formula & case & theory & remark & result \\
\hline
W in place of Ti at the interface of TiSi(111) on Si(001) & 1.12×10¹⁴ per cm² & DFT-HSE06 & an idealized interface; the same calculation in r2SCAN failed its lab check & electron barrier 0.44 eV; hole barrier 0.71 eV \\
Pb(111) on Ta-ended Ta2N(10−11) (ε-Fe2N structure) & - & r²SCAN+rVV10 & - & work of separation 2.63 J/m²; work of adhesion (at most twice the metal's surface energy) 0.93 J/m²; contact angle 0 degrees; spacing 1.73 Å \\
HfRu on SiGe(110) & - & DFT-r2SCAN & - & interface energy 0.94 J/m² \\
LaPt5 on CdZnTe2(110) & - & DFT-r2SCAN & - & interface energy 0.40 J/m² \\
MoS2(0001) [R3m] deposited on SiC(111)B [F-43m] & - & r²SCAN+rVV10 & - & work of separation 0.72 J/m²; shortest distance across 2.27 Å; interface dipole -0.23 eV \\
interface of Zn0.6875Mg0.3125S0.25Se0.75 with Ga0.625In0.375P, (110) orientation, at the in-plane lattice constant of Ge & - & HSE06+SOC & this method failed a lab check: barrier for electrons & electron barrier from the first layer into the second 0.035 eV \\
crystalline MoTiN2 on amorphous ZrO2 with 4.5 O/nm² between them & - & r²SCAN with HSE06 band edges & a learned potential made the glass; doubtful & hole barrier 2.953 eV \\
CuZn(110) on BeAl2O4(100) (olivine structure) & - & r²SCAN+rVV10 & - & spacing 1.84 Å \\